1. pristine Cu(111), C atom (bonded to 2 F and C, and to Cu of the surface; one of 2 alike) of intact adsorbed hexafluorobutadiene, surface concentration Γ = 1.14 nm⁻²: r²SCAN ΔSCF on r²SCAN+rVV10 geometries (remark: not checked against measurements) C 1s core-level shift (CLS) referenced to C with 2 F and one C as neighbors in the free C4F6 molecule, with the surface's pre-adsorption work function added -3.74 eV, C 1s BE shift due to initial-state effects (reference: C attached to 2 F and one other C in an isolated C4F6 molecule, after addition of the work function of the surface without adsorbate) -0.71 eV, core-hole screening contribution to the C 1s XPS shift from C coordinated to 2 F and C in C4F6 vapor with the pre-adsorption surface work function added -3.03 eV
2. dehydrated a-SiO2 (strained, exposed Si sites, 1.4 free OH nm⁻²), C atom (bonded to 3 C and Ru; one of 3 alike) of intact adsorbed (2,4-dimethylpentadienyl)(ethylcyclopentadienyl)ruthenium, surface concentration Γ = 0.69 nm⁻²: r²SCAN ΔSCF on r²SCAN+rVV10 geometries (remark: not checked against measurements; one small patch, and a learned potential made the glass; the surface is metastable, as it has a lower form) core-level C 1s binding-energy shift (relative to C bonded to 3 C and Ru in gaseous Ru(EtCp)(dmpd), 1.42, 1.43, 1.50 and 2.23 Å from its heavy neighbours) 1.81 eV, initial-state part of the C 1s shift (relative to C bonded to 3 C and Ru in gaseous Ru(EtCp)(dmpd), 1.42, 1.43, 1.50 and 2.23 Å from its heavy neighbours) 2.44 eV, final-state (screening) part of the C 1s shift (relative to C bonded to 3 C and Ru in gaseous Ru(EtCp)(dmpd), 1.42, 1.43, 1.50 and 2.23 Å from its heavy neighbours) -0.63 eV
3. bare Si(100), with buckled dimers (p(2×2)), C atom (bonded to 3 H and Si; one of 2 alike) of intact adsorbed SiMe2Cl2, coverage 0.85 per nm²: r²SCAN ΔSCF on r²SCAN+rVV10 geometries (remark: not checked against measurements; at best metastable, as a reacted form is lower) core-level C 1s binding-energy shift (relative to C bonded to 3 H and Si in gaseous SiMe2Cl2) -0.64 eV, initial-state part of the C 1s shift (relative to C bonded to 3 H and Si in gaseous SiMe2Cl2) 0.88 eV, final-state (screening) part of the C 1s shift (relative to C bonded to 3 H and Si in gaseous SiMe2Cl2) -1.52 eV
4. Al2O3 (amorphous, 7.2 surface OH per nm²), C atom (bonded to O and 2 C; C-O 1.25 Å, C-C 1.39 to 1.54 Å) of intact adsorbed hexafluoroacetylacetone (enol), surface concentration Γ = 0.90 nm⁻²: HSE06 ΔSCF on r²SCAN+rVV10 geometries (remark: not checked against measurements; one small patch, and a learned potential made the glass; the surface is metastable, as it has a lower form; less sure, as electrons probably drifted into a level that the hole pulls down) ΔE_B(C 1s) vs. C bonded to O and 2 C in Hhfac(g) (heavy-neighbor distances 1.23, 1.43 and 1.54 Å) -1.35 eV
5. bare Al(111), C atom (in C2H5; bonded to 3 H and C) of reacted ZnEt2 (split into C2H5Zn (on Al) and C2H5 (on Al)), coverage 0.91 per nm²: PBEsol ΔSCF on r²SCAN+rVV10 geometries (remark: not checked against measurements; other products may be lower) C 1s binding energy shift relative to C bonded to 3 H and C in gas-phase diethylzinc, after adding the work function of the adsorbate-free surface -1.90 eV
6. hydroxylated m-HfO2(-111) with terminal and bridging OH coverages of 2.3 and 2.3 nm⁻², C atom (in C12H14Hf; bonded to H, 2 C and Hf; one of 8 alike) of the adsorbed product of the step O-H* + O-Hf(MeCp)2(OMe)* → (O)2Hf(MeCp)2* + MeOH (earlier: Hf(MeCp)2Me(OMe) binds at O-H and loses Me as CH4), surface concentration Γ = 0.76 nm⁻²: PBEsol ΔSCF on r²SCAN+rVV10 geometries (remark: not checked against measurements; the product may have lower forms) core-level C 1s binding-energy shift (relative to C bonded to H, 2 C and Hf in gaseous Hf(MeCp)2Me(OMe), 1.42, 1.42 and 2.50 Å from its heavy neighbours) -0.18 eV
7. pristine Mo(110), C atom (bonded to H and 2 C, and to 3 Mo of the surface) of intact adsorbed Pt(MeCp)Me3, surface concentration Γ = 0.89 nm⁻²: r²SCAN ΔSCF on r²SCAN+rVV10 geometries (remark: not checked against measurements; partly dissociated, with a bond stretched by over 18%) core-level C 1s binding-energy shift (relative to C bonded to H, 2 C and Pt in gaseous Pt(MeCp)Me3, 1.41, 1.43 and 2.33 Å from its heavy neighbours, after adding the adsorbate-free surface's work function) -1.19 eV, initial-state part of the C 1s shift (relative to C bonded to H, 2 C and Pt in gaseous Pt(MeCp)Me3, 1.41, 1.43 and 2.33 Å from its heavy neighbours, after adding the adsorbate-free surface's work function) 1.17 eV, final-state (screening) part of the C 1s shift (relative to C bonded to H, 2 C and Pt in gaseous Pt(MeCp)Me3, 1.41, 1.43 and 2.33 Å from its heavy neighbours, after adding the adsorbate-free surface's work function) -2.36 eV
8. clean amorphous InGaZnO4, C atom (in C4H10Al; bonded to 2 H, C and Al; C-C 1.53 Å, C-Al 1.97 Å) of reacted AlEt3 (split into C4H10Al (on O) and C2H5 (on Ga)), surface concentration Γ = 0.86 nm⁻²: PBEsol ΔSCF on r²SCAN+rVV10 geometries (remark: not checked against measurements; one small patch, and a learned potential made the glass; other products may be lower) XPS chemical shift of C 1s with respect to C bound to 2 H, C and Al in gaseous triethylaluminium -0.71 eV